the gas-phase abstraction Cu(P(CH3)3)(acac) + Cl → Cu(P(CH2)(CH3)2)(acac) + HCl (acac: acetylacetonate) was studied in ωB97X-D3(BJ), where its net atomic charge of Cu in the first product by Hirshfeld partitioning equals 0.46 e, its new Cl–H bond length in the second product equals 1.28 Å, its second-product Mayer bond order for the newly created Cl–H bond equals 0.99 and its charge on the chlorine centre in the second product by Hirshfeld partitioning equals -0.13 e.